rev-vdW-DF2 gives oxygen interstitial in the subsurface region of tetragonal WSi2(112) (Si-terminated) (oxygen overlayer of 4.8 atoms/nm² (4 per cell), most loosely bound atom at its most stable interstitial site within a depth of 2.15 Å, others left adsorbed) a vibrational frequency of O in the fixed host (lowest of three modes) of 302 cm⁻¹, a vibrational frequency of O in the fixed host (middle of three modes) of 417 cm⁻¹ and a vibrational frequency of O in the fixed host (highest of three modes) of 723 cm⁻¹.